Calculated properties

| crystal | space group | method | self-consistent magnetic hardness κ in r2SCAN | self-consistent bound on the energy product in r2SCAN [kJ/m³] | magnetisation μ0M in r2SCAN [T] |
|---|---|---|---|---|---|
| MnHfP | Pnma, no. 62 | r2SCAN | 1.30 | 63 | 0.56 |